First-principles data

Within r2SCAN meta-GGA, Cr2MnLi3Se6 (space group #12) is found to have a mean atomic volume of 19 Å^3/atom.
Within HSE06 hybrid DFT, BiYTe (space group #139) is found to have a calculated Eg^SOC of 0.00 eV.
Zn9Cu2Sc3 (space group #71) was studied in r2SCAN meta-GGA, where its λ at the reflectance dip equals 390 nm and its reflectance at the dip equals 43 %.
AlPbF5 (space group #87) was studied in r2SCAN meta-GGA, where its mean atomic volume equals 13 Å^3/atom.
Within r2SCAN+rVV10, Bi3InMgLa (space group #11) is found to have an unscreened free-carrier plasma energy ħω_p of 3.32 eV, a minimum principal-axis bare plasma energy ħω_p,min of 1.34 eV, a lowest volume plasmon energy Ep of 11.28 eV, a solar absorptivity of the opaque material of 46 %, a visible light transmittance of a 10 nm film of 18 % and a hyperbolic window width of 0.63 eV.
Within r2SCAN+rVV10, C4H10Cl2GaN (space group #14) is found to have a ⟨V_Bader⟩(N) of 12.0 Å^3, a ⟨V_Bader⟩(H) of 6.5 Å^3, a ⟨V_Bader⟩(Ga) of 10.7 Å^3, a ⟨V_Bader⟩(C) of 8.8 Å^3 and a ⟨V_Bader⟩(Cl) of 33.9 Å^3.
Mo2Ta (space group #139) was studied in r2SCAN meta-GGA, where its N_5d(EF) of Ta in states/(eV·Ta atom) equals 0.29 and its N_4d(EF) of Mo in states/(eV·Mo atom) equals 0.28.
Within r2SCAN+U, RbCuInF6 (space group Imma) is found to have a mean atoms-in-molecules (AIM) charge on Rb of 0.94 e, a mean atoms-in-molecules (AIM) charge on Cu of 1.48 e, a mean atoms-in-molecules (AIM) charge on In of 2.19 e and a mean atoms-in-molecules (AIM) charge on F of -0.77 e.